When a surface O atom (bonded to 4 La; 1.0 Å below the adsorbate-free surface's top heavy atom) beside reacted acetylacetone (enol) (split into C5H7O2 (on La) and H (on O)) on adsorbate-free hexagonal La<sub>2</sub>O<sub>3</sub>(0001) (adsorbate coverage of 0.83 per nm²) is calculated with r²SCAN ΔSCF on r²SCAN+rVV10 geometries (remark: its lab check passed, but had no case like this; other products may be lower; a little less sure, as it converged slowly), the O 1s binding energy (referenced to the vacuum level of the adsorbate-free surface, calibrated to one measured line) is 533.00 eV.
We ran HSE06 ΔSCF on r²SCAN+rVV10 geometries on an O atom (bonded to C and Hf; accepting an H bond from O; one of 2 alike) of intact adsorbed Hf(OMe)4 on hydroxylated (-111) face of monoclinic-phase ZrO<sub>2</sub> bearing 4.5 bridging OH groups per square nanometer (adsorbate coverage of 0.75 per nm²) (remark: its lab check passed, but had no case like this; a bond of the surface opens) and found that its O 1s binding energy (referenced to the vacuum level of the adsorbate-free surface, calibrated to one measured line) is 535.64 eV and its oxygen 1s core-electron binding energy shift (ΔCEBE) from the same level in the substrate is 1.01 eV.
When a surface O atom (bonded to Zn, and to Sn of the adsorbate; accepting an H bond from O; 0.5 Å above the adsorbate-free surface's top heavy atom) beside the adsorbed product of the step O-Sn(iPr)(NMe2)2* + H2O → O-Sn(iPr)(NMe2)(OH)* + HNMe2 (earlier: Sn(iPr)(NMe2)3 binds at O-H and loses NMe2 as HNMe2) on hydroxylated wurtzite ZnO(0001), with 5.6 bridging OH per nm² (coverage 0.92 per nm²) is calculated with HSE06 ΔSCF on r²SCAN+rVV10 geometries (remark: its lab check passed, but had no case like this; the slab has an unscreened polarization field; the slab's own field lowers the top's lines by roughly 0.2 eV against the substrate's; the product may have lower forms), the O 1s binding energy (referenced to the vacuum level of the adsorbate-free surface, calibrated to one measured line) is 532.04 eV and the oxygen 1s core-electron binding energy shift (ΔCEBE) from the same level in the substrate is -1.07 eV.
When a surface O atom (bonded to Si, and to Al of the adsorbate; 0.7 Å below the adsorbate-free surface's top heavy atom; one of 2 alike) beside the adsorbed product of the step O-H* + (O)2AlMe* → (O)3Al* + CH4 (earlier: AlMe3 monomer binds at O-H and loses Me as CH4, then the grafted group loses Me as CH4 to another O-H) on OH-terminated amorphous SiO<sub>2</sub> (4.1 OH nm⁻²) (adsorbate coverage of 0.69 per nm²) is calculated with r²SCAN ΔSCF on r²SCAN+rVV10 geometries (remark: its lab check passed, but had no case like this; one small patch, and a learned potential made the glass; the surface is metastable, as it has a lower form; the product may have lower forms), the O 1s binding energy (referenced to the vacuum level of the adsorbate-free surface, calibrated to one measured line) is 537.95 eV, the oxygen 1s core-electron binding energy shift (ΔCEBE) from the same level in the substrate is -0.25 eV, the initial-state contribution to the substrate-referenced oxygen 1s binding-energy shift is -0.25 eV and the screening component of the substrate-referenced oxygen 1s binding-energy shift is 0.00 eV.
When a surface O atom (bonded to H and Hf, and to Hf of the adsorbate; donating an H bond to O; 0.1 Å above the adsorbate-free surface's top heavy atom) beside intact adsorbed HfCp2Cl2 on hydroxylated m-HfO<sub>2</sub>(-111) with terminal and bridging OH coverages of 2.3 and 2.3 nm⁻² (adsorbate coverage of 0.76 per nm²) is calculated with r²SCAN ΔSCF on r²SCAN+rVV10 geometries (remark: its lab check passed, but had no case like this), the O 1s binding energy (referenced to the vacuum level of the adsorbate-free surface, calibrated to one measured line) is 536.34 eV, the oxygen 1s core-electron binding energy shift (ΔCEBE) from the same level in the substrate is 1.14 eV, the initial-state contribution to the substrate-referenced oxygen 1s binding-energy shift is 0.41 eV and the screening component of the substrate-referenced oxygen 1s binding-energy shift is 0.73 eV.
We ran r²SCAN ΔSCF on r²SCAN+rVV10 geometries on a surface O atom (bonded to 2 Al, and to Sb of the adsorbate; accepting an H bond from O; level with the adsorbate-free surface's top heavy atom) beside the adsorbed product of the step O-H* + SbCl3 → O-SbCl2* + HCl on hydroxylated α-Al<sub>2</sub>O<sub>3</sub>(0001) surface with 15.3 bridging OH groups per nm² (adsorbate coverage of 0.73 per nm²) (remark: its lab check passed, but had no case like this; the product may have lower forms; less sure, as electrons probably drifted into a level that the hole pulls down) and found that its O 1s binding energy (referenced to the vacuum level of the adsorbate-free surface, calibrated to one measured line) is 534.54 eV, its oxygen 1s core-electron binding energy shift (ΔCEBE) from the same level in the substrate is 0.30 eV and its screening component of the substrate-referenced oxygen 1s binding-energy shift is -0.23 eV.
We ran HSE06 ΔSCF on r²SCAN+rVV10 geometries on an O atom (in CO2; bonded to C) of reacted CO2 (inserted into a surface Si-Si bond) on Si(100)-(2×1), with one F on each dimer atom (coverage 0.85 per nm²) (remark: other products may be lower; less sure, as electrons probably drifted into a level that the hole pulls down) and found that its O 1s binding energy (referenced to the vacuum level of the adsorbate-free surface, calibrated to one measured line) is 537.30 eV.
We ran PBEsol ΔSCF on r²SCAN geometries on an O atom (bonded to 2 Hf at 1.91 to 1.99 Å with an angle of 122°; 2.2 Å from the defect's centre; 2.3 Å into the amorphous HfO2 from the electrode's outer plane) at a Ti vacancy (in the electrode's outer plane) in a stack of amorphous HfO<sub>2</sub> sandwiched between Ti<sub>3</sub>AlC(001) electrodes (remark: atoms' shifts narrowly missed their lab check; one small model of the interface; the stack's own moments are left out; the oxide's binding energies are probably too high) and found that its O 1s core-electron binding energy (CEBE) from the Fermi level, with one-line calibration to experiment is 530.88 eV.
When a surface O atom (bonded to Si, and to B of the adsorbate; accepting an H bond from N; level with the adsorbate-free surface's top heavy atom) beside intact adsorbed BF3 on (0001) surface of β-Si<sub>3</sub>N<sub>4</sub> with OH and NH coverages of 6.0 and 6.0 nm⁻² (adsorbate coverage of 0.67 per nm²) is calculated with PBEsol ΔSCF on r²SCAN+rVV10 geometries (remark: its lab check passed, but had no case like this; the surface is metastable, as it has a lower form; a bond of the surface opens), the O 1s binding energy (referenced to the vacuum level of the adsorbate-free surface, calibrated to one measured line) is 536.94 eV.
We ran r²SCAN ΔSCF on r²SCAN+rVV10 geometries on an O atom (in OH; bonded to H, and to C of the surface) of reacted atomic O (turned into OH (with H from the slab, on C)) on diamond(111):H with one H bonded to every top-layer C (adsorbate coverage of 1.14 per nm²) (remark: other products may be lower) and found that its O 1s binding energy (referenced to the vacuum level of the adsorbate-free surface, calibrated to one measured line) is 536.45 eV.
When an O atom (in O4Ru; bonded to Ru, and to N of the surface) of reacted RuO4 (split into O3Ru (on Ga and N) and O (on Ga)) on bare GaN(10-10) (coverage 1.01 per nm²) is calculated with PBEsol ΔSCF on r²SCAN+rVV10 geometries (remark: its lab check passed, but had no case like this; other products may be lower; less sure, as electrons probably drifted into a level that the hole pulls down), the O 1s binding energy (referenced to the vacuum level of the adsorbate-free surface, calibrated to one measured line) is 537.53 eV.